Computed values

Q: What does PBEsol give for C4H7BrINTe2 (Cc) (-1% uniaxial strain along [001])?
A: The average electron effective mass is 1.89 m0.

Task: estimate the r2SCAN+D4 result for C₁₆H₆S₆ (C2/c, monoclinic) (at 0.5 GPa).
Answer: average electron effective mass 2.77 m0

Q: What does PBEsol give for CdAuF₅ (P-1, triclinic)?
A: The average electron effective mass is 2.99 m0.

Task: estimate the PBEsol+D3 result for Rb2GeClBr5 (I4mm) (+0.8% biaxial strain in the (001) plane).
Answer: average electron effective mass 0.44 m0

Task: estimate the r2SCAN result for BaSbH (P1, triclinic) (+3% biaxial strain in the (010) plane) (remark: doubtful).
Answer: average electron effective mass 0.25 m0

Task: estimate the HSE06 result for YNbO4 (I41/amd).
Answer: average electron effective mass 0.99 m0

Q: What does HSE06 give for NaCuBi₂O₂Se₂ (P-4m2, tetragonal)?
A: The average electron effective mass is 0.29 m0.

Task: estimate the rev-vdW-DF2 result for rhombohedral S (+2.25% biaxial strain in the (0001) plane, other dimensions held).
Answer: average electron effective mass 0.83 m0

Task: estimate the MS1 result for Rb₂LaInTe₄ (P2/m, monoclinic).
Answer: average electron effective mass 0.15 m0

Task: estimate the TM result for Be₃Zn₃Se₄Te₂ (P3m1, trigonal) (remark: doubtful).
Answer: average electron effective mass 0.19 m0

Q: What does HSE06 give for CaB₂Te₄ (I4/m, tetragonal)?
A: The average electron effective mass is 0.48 m0.

Task: estimate the rev-vdW-DF2 result for C4Cl3CoO4Ge (R3) (at 0.5 GPa).
Answer: average electron effective mass 2.22 m0

Task: estimate the PBEsol result for BaAgPO₄ (P-42₁m, tetragonal).
Answer: average electron effective mass 0.54 m0

Q: What does MS-PBEl give for InGaAlSb₃ (Cm, monoclinic)?
A: The average electron effective mass is 0.03 m0.

Task: estimate the revTPSS result for LiTiRhPb (F-43m, cubic) (remark: doubtful).
Answer: average electron effective mass 4.31 m0

Q: What does LDA give for C₆H₁₀INO₂ (P-1, triclinic) (at 8 GPa) (remark: doubtful)?
A: The average electron effective mass is 2.83 m0.